First-principles data

crystal & space group & system & method & result \\
\hline
K$_3$O(NO$_2$) & I4cm, #108 & (310) surface, O-terminated, with a half layer of N and K beneath, from the bulk band edges & r2SCAN meta-GGA & EA 2.29 eV \\
β-Ga$_2$O$_3$ & C2/m, #12 & complex of S substituting for O and S substituting for O (S$_\text{O}$–S$_\text{O}$) & HSE06 hybrid DFT & binding energy (positive = bound) for S$_\text{O}^{0}$ + S$_\text{O}^{2+}$ -> (S$_\text{O}$–S$_\text{O}$)$^{2+}$ 1.08 eV; binding energy (positive = bound) for S$_\text{O}^{0}$ + S$_\text{O}^{0}$ -> (S$_\text{O}$–S$_\text{O}$)$^{0}$ -0.04 eV \\
Ni$_2$AlO$_4$ & Fd-3m, #227 & (100) surface, terminated by a half layer of Al, with Ni$_2$O$_4$ beneath & r2SCAN meta-GGA & E$_{surf}$ 1.20 J/m^2 \\
Y$_2$O$_2$(CN$_2$) & P-3m1, #164 & (0001) surface, O-terminated, with Y beneath, from the bulk band edges & r2SCAN meta-GGA & EA 1.86 eV \\